Computed values

crystal & space group & method & remark & largest principal effective mass of holes [m_0] \\
\hline
As2 Ba1 Ga1 Li1 O5 Sc2 Sr2 & I4̄m2, No. 119 & r2SCAN meta-GGA & or more & 50 \\